First-principles data

In8P7As [Fmm2] was studied in DFT-r2SCAN, where its density equals 4.820 g/cm³, its mean distance to the nearest neighbour equals 2.560 Å, its lattice constant a equals 8.386 Å, its lattice constant b equals 16.77 Å, its lattice constant c equals 11.86 Å and its mean distance from the In site to its 4 nearest neighbours equals 2.568 Å.
An isolated sheet of titanium trichloride (+2% uniaxial strain along a shortest lattice vector) was studied in DFT-PBEsol (remark: doubtful), where its energy relative to the unstrained cell equals 4.600 meV/atom and its uniaxial stress, positive in tension equals 0.227 N/m.
Ni₇Ga₃ [C2/m, No. 12] was studied in MACE-MPA-0 (machine-learned potential), where its shear modulus (Hill average) equals 67.64 GPa, its Young's modulus (Hill average) equals 179.2 GPa, its Poisson's ratio (Hill average) equals 0.324, its longitudinal speed of sound in a polycrystal equals 5.425 km/s, its transverse speed of sound in a polycrystal equals 2.767 km/s and its elastic Debye temperature equals 407.1 K.
Within DFT-r2SCAN, YPdGa [P6̄2m, No. 189] (-2.4% biaxial strain in the (0001) plane, other dimensions held) is found to have a computed band gap of 0.0 eV.
V₆AlSn [Pm3̄, No. 200] was studied in DFT (LDA), where its magnetic moment equals 0.0 μB per atom.
Na2CdGeSe3Te [Cm] was studied in SOGGA, where its formation energy equals -0.5 eV per atom.
Within SCAN+rVV10, Sn₂SSe₃ [Pmn2₁, No. 31] (remark: doubtful) is found to have a hole mass (harmonic mean over directions) of 0.479 m_e.
Ba₄TiRu₃O₁₂ [R3̄m, No. 166] (at 7.5 GPa) was studied in DFT (LDA), where its magnetic moment equals 0.0 μB per atom.
Within DFT-PBEsol, Rb₂MoOCl₅ [I4mm, No. 107] is found to have a hole mass (harmonic mean over directions) of 2.146 m_e and a largest spin moment on one atom of 0.807 μB.
PbBeSTe [I4̄m2, No. 119] was studied in r²SCAN+rVV10 (remark: doubtful), where its electron effective mass equals 0.31 electron masses.
Within DFT-HSE06, chromium ditelluride [C2/m, No. 12] (spins parallel) is found to have a largest spin moment on one atom of 3.159 μB.
Within DFT-r2SCAN, CaMn₂O₅ [Pmmn, No. 59] (+3% uniaxial strain along [001]) is found to have a largest spin moment on one atom of 2.679 μB, an energy relative to the unstrained cell of 1.434 meV/atom and a uniaxial stress, positive in tension of 1.617 GPa.
Within DFT-r2SCAN, ScNi₂Si₃ [I4/mmm, No. 139] (+1% uniaxial strain along [100]) is found to have a density of states within about 0.4 eV of the Fermi level of 0.455 states/eV per atom, an energy relative to the unstrained cell of 0.763 meV/atom and a uniaxial stress, positive in tension of 1.813 GPa.
TlCu2InCl6 [R-3] (-0.75% uniaxial strain along [11-20]) was studied in DFT-PBEsol, where its energy relative to the unstrained cell equals 0.074 meV/atom and its uniaxial stress, positive in tension equals -0.103 GPa.
Y2Al3 [Cmcm] was studied in DFT-PBEsol, where its lowest optical phonon at the zone centre (negative if imaginary) equals 74.20 cm⁻¹.
Cd₃ZnS₃Te [P3m1, No. 156] (at 4 GPa) was studied in PET-OMat-S+D3(BJ) (machine-learned potential), where its volume equals 24 Å³ per atom.